Task: estimate the DFT (r2SCAN) result for Sr$_4$GaGe (No. 8) (non-spin-polarized).
Answer: formation energy -0.4 eV atom⁻¹